crystal & space group & case & method & calculated band-gap energy [eV] \\
\hline
Sc5Pt4Zn(1 0 1) surface & P4/mmm & 13.0 Å film & r2SCAN+rVV10 & 0.0 \\
Nb2CN(11-20) surface & P3m1 & 4.6 Å film & HISS & 0.0 \\